1. Cd2SeTe in P3m1, no. 156: DFT (LDA) lowest optical-branch frequency at the BZ center (negative for an imaginary mode) 27.19 cm^-1
2. AlInCu2Te4 in I-4, no. 82: SevenNet-l3i5 (machine-learned potential) lowest optical-branch frequency at the BZ center (negative for an imaginary mode) 52.66 cm^-1